Within r2SCAN meta-GGA, SrCaLaTaO6 (Cm) is found to have a hole mass (harmonic mean over directions) of 3.598 m_e.

Within r2SCAN meta-GGA, Zn2GaPN4 (I-4) is found to have a hole mass (harmonic mean over directions) of 1.010 m_e.

Within r2SCAN meta-GGA, Ga<sub>2</sub>Al<sub>5</sub>P<sub>7</sub> (Imm2, orthorhombic) is found to have a hole mass (harmonic mean over directions) of 0.372 m_e.

ScNbO4 (Cmc21) was studied in DFT (PBEsol) (remark: doubtful), where its hole mass (harmonic mean over directions) equals 1.617 m_e.

Within DFT (PBEsol), BaTiTa<sub>2</sub>O<sub>8</sub> (C2/m, monoclinic) (remark: doubtful) is found to have a hole mass (harmonic mean over directions) of 2.479 m_e.

Within r2SCAN meta-GGA, Zr2Ir2BiSb (P-4m2) is found to have a hole mass (harmonic mean over directions) of 0.277 m_e.

Within r2SCAN meta-GGA, Ag<sub>2</sub>HgSiS<sub>4</sub> (I-42m, tetragonal) (remark: doubtful: two programs disagree under PBEsol) is found to have a hole mass (harmonic mean over directions) of 0.936 m_e.

Within r2SCAN meta-GGA, AuCd<sub>2</sub>AlSe<sub>4</sub> (I-42m, tetragonal) is found to have a hole mass (harmonic mean over directions) of 0.311 m_e.

Within DFT (PBEsol), Na2YAgBr6 (R3) (remark: doubtful) is found to have a hole mass (harmonic mean over directions) of 3.648 m_e.

Ca<sub>2</sub>FeO<sub>3</sub> (Immm, orthorhombic) was studied in BEEF-vdW (remark: not the ground state; doubtful: the gap is so narrow that the bands may be inverted), where its hole mass (harmonic mean over directions) equals 6.304 m_e.

BeHg3S4 (P-43m) was studied in r2SCAN meta-GGA, where its hole mass (harmonic mean over directions) equals 0.885 m_e and its highest zone-centre vibration of the computed cell equals 464.4 cm⁻¹.

Mg<sub>2</sub>WO<sub>5</sub> (Cmcm, orthorhombic) was studied in DFT (PBEsol), where its hole mass (harmonic mean over directions) equals 1.773 m_e.

Within HSE06 hybrid DFT, SnCu2STeSe (P2_1) is found to have a hole mass (harmonic mean over directions) of 0.354 m_e and an energy of mixing from Cu2SnSSe2 and Cu2SnSTe2 in the Cmc21 structure of 4.844 meV/atom.

Within DFT (PBEsol), Cd<sub>3</sub>Zn<sub>2</sub>Te<sub>5</sub> (Imm2, orthorhombic) is found to have a hole mass (harmonic mean over directions) of 0.171 m_e, a shear modulus (Hill average) of 17.33 GPa, a Young's modulus (Hill average) of 45.99 GPa, a Poisson's ratio (Hill average) of 0.327 and a longitudinal speed of sound in a polycrystal of 3.398 km/s.

Hf<sub>2</sub>ThO<sub>3</sub>I<sub>6</sub> (Cm, monoclinic) was studied in rVV10, where its hole mass (harmonic mean over directions) equals 0.406 m_e, its shear modulus (Hill average) equals 17.51 GPa, its Young's modulus (Hill average) equals 46.73 GPa, its highest zone-centre vibration of the computed cell equals 448.0 cm⁻¹, its energy of mixing from ThOI2 and HfOI2 in the R3m structure equals 14.66 meV/atom and its Poisson's ratio (Hill average) equals 0.334.

Within AM05, WMoO6 (R3m) (remark: doubtful) is found to have a hole mass (harmonic mean over directions) of 1.728 m_e.

CdHgZn<sub>4</sub>Se<sub>2</sub>Te<sub>4</sub> (C2, monoclinic) was studied in r2SCAN meta-GGA, where its hole mass (harmonic mean over directions) equals 0.196 m_e, its highest zone-centre vibration of the computed cell equals 195.6 cm⁻¹ and its energy of mixing from HgZn2SeTe2 and CdZn2SeTe2 in the Imm2 structure equals 0.044 meV/atom.

Mn<sub>2</sub>As<sub>5</sub>P<sub>3</sub> (P1, triclinic) was studied in HSE06 hybrid DFT, where its hole mass (harmonic mean over directions) equals 1.518 m_e and its energy of mixing from MnP4 and MnAs4 in the P-1 structure equals 51.78 meV/atom.

RbNaTe (P4/nmm, tetragonal) was studied in r2SCAN meta-GGA (remark: doubtful), where its hole mass (harmonic mean over directions) equals 1.092 m_e.

Cd3HgZn2Se6 (Cm) was studied in r2SCAN meta-GGA, where its hole mass (harmonic mean over directions) equals 0.216 m_e and its highest zone-centre vibration of the computed cell equals 211.6 cm⁻¹.

NiSe<sub>6</sub>IBr (P1, triclinic) was studied in vdW-DF (remark: doubtful), where its hole mass (harmonic mean over directions) equals 1.758 m_e.

Within DFT-LDA, Na<sub>2</sub>SnGeI<sub>6</sub> (R3, rhombohedral) is found to have a hole mass (harmonic mean over directions) of 0.207 m_e.

ScAl<sub>3</sub>O<sub>6</sub> (P-6m2, hexagonal) was studied in r2SCAN meta-GGA, where its hole mass (harmonic mean over directions) equals 0.915 m_e.

Ca<sub>2</sub>CdO<sub>3</sub> (Immm, orthorhombic) was studied in r2SCAN meta-GGA (remark: doubtful), where its hole mass (harmonic mean over directions) equals 1.173 m_e.